First-principles data

## AuCu2Cl3 in Cmc21
DFT-PBEsol results
a-axis lattice constant: 3.829 Å
lattice parameter b: 21.10 Å
c lattice constant: 5.796 Å
mass density: 6.104 g/cm3
average nearest-neighbor distance ⟨dNN⟩: 2.293 Å